compound & symmetry & functional & remark & result \\
\hline
LiHfIrSn & F-43m & LDA & - & m$_h$* (harmonic average over directions) 0.628 m_0; shear modulus (VRH average) 83.83 GPa; Hill-averaged Young's modulus 215.6 GPa; C11 238.3 GPa; C12 132.5 GPa \\
indium germanide (In$_2$Ge) & No. 12 & LDA & doubtful: it includes the strain energy of another functional's geometry & ΔH$_f$ 0.11 eV/atom \\
Cd3Zn2SeS3Te & Cm & r2SCAN+SOC & doubtful: it includes the strain energy of another functional's geometry & E$_{mix}$ (ref. Cd$_3$Zn$_2$Se$_4$Te and Cd$_3$Zn$_2$S$_4$Te, both Imm2) 0.525 meV atom⁻¹ \\
SrGaN & P4/nmm & HSE06 & - & near-Fermi-level density of states (DOS, window half-width ≈ 0.2 eV) 0.148 states/eV per atom \\
Fe2Zn2OTe3 & C222 & PBEsol & - & S-wave velocity of the polycrystalline material 1.563 km/s; Debye temperature from elastic constants 190.0 K \\
strontium phosphide (SrP$_4$) & No. 14 & WC & doubtful: it includes the strain energy of another functional's geometry & ΔH$_f$ -0.47 eV/atom \\
titanium tin platinum selenide (TiSnPtSe$_6$) & No. 149 & optB88-vdW & without LO-TO splitting & ω$_{max}$(Γ) 220 cm^-1 \\
hafnium triselenide & No. 11 & HSE06+D3(BJ) & - & softest optical mode frequency at q = 0 (negative if unstable) 51.59 cm^-1 \\